Computed values

Q: What does r2SCAN+rVV10 give for trigonal BiScIrO6 [P312, No. 149]?
A: The energy of formation is -1.78 eV per atom.

Q: What does r2SCAN+DMFT at 600 K with a fixed double counting, paramagnetic give for orthorhombic Fe3Al2B2 [Cmmm, No. 65]?
A: The paramagnet's gap by DMFT is 0.0 eV, the largest instantaneous local moment along one axis by DMFT is 1.75 μB and the paramagnet's largest lasting local moment along one axis by DMFT is 0.58 μB.